{"formula": "cubic lithium silver fluoride (LiAg₂₆F₂₇)", "sg": "Fm-3m", "xc": "HSE06 hybrid DFT", "computed band gap [eV]": 1.4}